Computed values

LiY2AlO [P4/mmm] by DFT-r2SCAN => average partial charge on lithium by Bader partitioning 0.86 e, average partial charge on yttrium by Bader partitioning 1.53 e, average partial charge on aluminum by Bader partitioning -2.32 e, average partial charge on oxygen by Bader partitioning -1.61 e
Ag3BS4 [Pmn21] by DFT-r2SCAN => electronic DOS at the Fermi energy 0.69 per eV per atom
RbAs2S4 [P-1] by r2SCAN+rVV10 shifted to the HSE06 gap => calculated absorption edge offset above E_g 0.31 eV, photon energy at which the direct absorption coefficient reaches 10 μm⁻¹ 2.90 eV, direct absorption coefficient at 589 nm 0.00 per μm, maximum theoretical PV efficiency for a 0.5-micrometer-thick absorber (direct absorption only) 6.5 %
Fr3IrF6 [C2/m] by DFT-r2SCAN => Ir 5d PDOS per atom integrated over occupied states 7.0, occupied Ir 5d band centre relative to the VBM -1.68 eV, F 2p PDOS per atom integrated over occupied states 5.7, occupied F 2p band centre relative to the VBM -4.79 eV
PdPt5B3 [C2/m] by DFT-r2SCAN => V/N 13 A^3/atom
Na7O2(PO4) [Ibam] by DFT-r2SCAN => electron effective mass m_e* along the c direction 0.43 m_e, electron effective mass along the b axis 0.48 m_e, a-axis electron effective mass 0.49 m_e
Cs2WI2Cl4 [I4/mmm] by r2SCAN+U+rVV10 => absolute value of the spin moment μ_S at the W site (SOC included) 1.22 Bohr magnetons
Ta6W [R-3] by DFT-r2SCAN => stiffness coefficient c15 -3.6 GPa
BiHfSbO6 [P-31c] by r2SCAN shifted to the HSE06 gap => photon energy at which the direct absorption coefficient reaches 1 μm⁻¹ 3.79 eV, calculated absorption edge offset above E_g 0.30 eV, photon energy at which the direct absorption coefficient reaches 10 μm⁻¹ 4.66 eV, direct absorption coefficient at 589 nm 0.00 per μm, maximum theoretical PV efficiency for a 0.5-micrometer-thick absorber (direct absorption only) 0.7 %
Mg4TiPt5 [P4/mmm] by DFT-r2SCAN => CIE L* 83, CIELAB a* (+ red, − green) 0.00, colour coordinate b* 6, chroma (C*_ab) 6
Sr2Ca(BO3)2 [C2/m] by DFT-r2SCAN => n-type DOS effective mass 0.63 m_e, conduction band effective density of states N_c at 300 K 1.2e+19 cm⁻³, gap to the next-higher conduction band 1.19 eV, m_h* 1.9 m_e, m*_DOS,h 4.0 m_e, effective DOS N_v (T = 300 K) 2e+20 cm⁻³
Ra2(NO3)(OH)3 [P-62m] by DFT-HSE06 => calculated band gap 4.3 eV